{"formula": "t-ZrO2", "case": "Zn_Zr", "xc": "r2SCAN with HSE06 band edges", "remark": "a further charge may be stable", "highest stable defect charge state [e]": 3, "q_min (lowest stable charge state) [e]": -2}
{"formula": "zinc-blende CdS", "sg": "F-43m", "case": "Cl on S's site", "xc": "r2SCAN with HSE06 band edges", "remark": "this method missed its lab check", "highest stable defect charge state [e]": 1, "q_min (lowest stable charge state) [e]": 0.00}
{"formula": "YAG (Y3Al5O12)", "sg": "Ia-3d", "case": "La_Y", "xc": "r2SCAN with HSE06 band edges", "remark": "a charge may not be stable", "highest stable defect charge state [e]": 0.00}
{"formula": "wurtzite InN", "case": "Cl_i", "xc": "r2SCAN with HSE06 band edges", "remark": "a lower state may be missing; this method missed its lab check", "highest stable defect charge state [e]": 1, "q_min (lowest stable charge state) [e]": 0.00}